Calculated properties

With DFT-PBEsol, we obtain for the band of the bend of OH bonded to Si (the highest in wavenumber of 3 such; one mode per cell) at the reacting site after the step (O)2Hf(NEtMe)2* + H2O → (O)2Hf(NEtMe)(OH)* + HNEtMe (earlier: Hf(NEtMe)4 binds at O-H and loses NEtMe as HNEtMe, then the grafted group loses NEtMe as HNEtMe to another O-H) on amorphous SiO<sub>2</sub> surface carrying 4.1 × 10¹⁴ OH/cm² (supercell cross-section 1.5 nm²) (remark: such values missed their lab check in r2SCAN+rVV10; one small patch, and a learned potential made the glass; the product may have lower forms) a harmonic wavenumber of 1132 cm-1. Calculations on wurtzite GaN alloyed with Li and Zr at 8.33% and 16.7% of the cation sites, respectively (0 GPa, one Ga<sub>36</sub>Zr<sub>8</sub>Li<sub>4</sub>N<sub>48</sub> quasirandom supercell, spatially uniform +P to −P switching through P6_3/mmc) with DFT (LDA) (remark: not checked against measurements) yield a switching barrier of 247.1 meV per formula unit, an energy of the reversed state relative to the start, with the dopants left in place of 2.6 meV per formula unit and a spontaneous polarization (half the charge switched along c) of 123.0 μC/cm². With ωB97M-V/SMD//B3LYP-D4, we obtain for Si–O bond hydrolysis of Si(OH)<sub>3</sub>-OH in water (no further explicit waters, etchant at 1 mol/L, associative path) (remark: this method missed its lab check) a Gibbs energy of the reactant complex relative to the separated reactants (25 °C) of 6.0 kJ/mol, a Gibbs energy of the first transition state relative to the separated reactants (Si-O forms, 25 °C) of 105.2 kJ/mol, a Gibbs energy of the intermediate relative to the separated reactants (adduct, 25 °C) of 100.8 kJ/mol, a Gibbs energy of the second transition state relative to the separated reactants (Si-O breaks and H transfer, 25 °C) of 139.6 kJ/mol and a Gibbs energy of the product complex relative to the separated reactants (25 °C) of 7.3 kJ/mol. Calculations on Pt_2/ML-MoTe<sub>2</sub> (ML = monolayer) (lowest-lying isomer found, unreacted with the support) with rev-vdW-DF2 (remark: the same calculation in r2SCAN+rVV10 missed its lab check) yield a binding energy per atom against isolated adatoms (positive if bound) of -0.01 eV, an energy to detach one atom as an isolated adatom of -0.02 eV and an energy per atom relative to the bulk metal of 2.40 eV. Calculations on Bi hopping between interstitial positions in cubic tungsten mononitride (space group Pm-3m) with optB86b-vdW on r2SCAN geometries (remark: not checked against measurements) yield an energy of the true interstitial above the lowest form, where it takes a host atom's site of 2.19 eV. With ωB97M-V/SMD//B3LYP-D4, we obtain for HF<sub>2</sub>⁻ attack on a HfF<sub>3</sub>-OHf(OH)<sub>3</sub> cluster representing HfO<sub>2</sub> with Hf–O bond rupture in aqueous medium (plus 3 explicit H2O, etchant conc. 1 M, route beginning with attachment of the incoming group to the metal) (remark: this method missed its lab check; the change with temperature is unreliable; the metal has fewer neighbors than in many solids, so may react far more easily than its film; the metal may hold too few waters; ωB97M-V's barriers on metals are below measured ones; forms with a further bridge, which can be much lower, were left out) a Gibbs energy barrier at 80 °C (largest rise from the reactants or any minimum reached first) of 57.5 kJ/mol and a log10 of the Eyring rate per bond in s⁻¹ (80 °C, 1 mol/L of etchant) of 4.4. With DFT-r2SCAN, we obtain for a Ga atom (bonded to 4 O and 1 H; to 4 O without the defect; 1.91 Å from the defect) at interstitial H (charge -1; as H on metal; nearest metals In at 1.8 Å, Ga at 1.9 Å, Ga at 2.3 Å, In at 2.6 Å and Ga at 3.7 Å) in amorphous 3:2:1 indium-gallium-zinc oxide (remark: not checked against measurements; a learned potential made the glass; usually not the lowest form at this charge; includes a lasting rearrangement of the glass; without the cell's charged background, about 0.2 eV higher per unit of positive charge; with the core hole its sign may differ) an initial-state Ga 1s binding-energy shift (relative to its element's mean in the defect-free film) of 0.06 eV and an initial-state Ga 1s binding-energy shift (relative to the same atom without the defect) of -0.04 eV. With LAK on r2SCAN geometries, we obtain for a hydroxyl's H at interstitial H (charge +1) in amorphous-phase InGaZnO<sub>4</sub> (remark: such values missed their lab check, which had only other elements; a learned potential made the glass; some sites aren't minima in HSE06; some sites include a lasting rearrangement of the glass) a size of the quadrupole coupling C_Q of ²H (mean over the 12 sites where its O is bonded to 1 In and 2 Zn) of 0.240 MHz. With DFT-HSE06, we obtain for a complex of a substitutional Mg impurity at the B site and a substitutional Mg impurity at the B site in zincblende boron nitride (charge 0, spin 1, about C2v symmetry, nucleus: Mg with 4 N at 1.81 to 1.86 Å, part of the defect, 1.86 Å from the atom with the most spin, mean of 2 alike) (remark: probably depends on the cell's size; the isotropic part lacks core polarization) a principal ²⁵Mg hyperfine value (smallest in size) of 3.96 MHz, a principal ²⁵Mg hyperfine value (middle in size) of 5.65 MHz and a principal ²⁵Mg hyperfine value (largest in size) of 6.44 MHz. Calculations on gaseous AsCl2(NiPr2) (name: dichloro(diisopropylamino)arsine) with binary-encounter-Bethe (BEB) theory on G0W0 levels//ωB97X-D3(BJ) (remark: not checked against measurements) yield an electron-impact ionization rate coefficient (Maxwellian electrons, kT = 2 eV) of 7e-16 m³/s, an electron-impact ionization rate coefficient (Maxwellian electrons, kT = 3 eV) of 5.9e-15 m³/s, an electron-impact ionization rate coefficient (Maxwellian electrons, kT = 5 eV) of 4e-14 m³/s and an electron-impact ionization rate coefficient (Maxwellian electrons, kT = 10 eV) of 2.1e-13 m³/s. With ωB97M-V/SMD//B3LYP-D4, we obtain for aqueous H<sub>2</sub>O<sub>2</sub>/H<sub>3</sub>O⁺ oxidation of the In-P bond in the InP model cluster In(OH)<sub>2</sub>(H<sub>2</sub>O)-PH<sub>2</sub> (stepwise oxidation by 1 molar preassociated etchant with 3 added explicit waters) (remark: this method missed its lab check; probably too high, as this functional overestimates saddles with a long O-O bond; the metal has fewer neighbors than in many solids, so may react far more easily than its film; the metal may hold too few waters; ωB97M-V's barriers on metals are below measured ones) a gas-phase electronic part of the Gibbs energy barrier at 25 °C of 101.5 kJ/mol, a continuum solvation part of the Gibbs energy barrier at 25 °C of 23.1 kJ/mol, a zero-point part of the Gibbs energy barrier at 25 °C of -11.9 kJ/mol, a thermal enthalpy part of the Gibbs energy barrier at 25 °C of 2.7 kJ/mol and an entropic (-TΔS) part of the Gibbs energy barrier at 25 °C of -5.7 kJ/mol. Calculations on a complex of a substitutional Sn impurity at the Ga site and an interstitial F atom in gallium nitride (charge +1, C1 symmetry, local vibrational mode: the 3rd highest of 3, mainly a stretch of Ga-F, in a phonon gap) with DFT-r2SCAN yield a share of the mode's kinetic energy (on the defect's F) of 0.45, a share of the mode's kinetic energy (on an N 2.17 Å from the defect's F) of 0.34, a share of the mode's kinetic energy (on a Ga 1.90 Å from the defect's F) of 0.06 and an angle of the motion from the c axis (for the defect's F) of 73 degrees.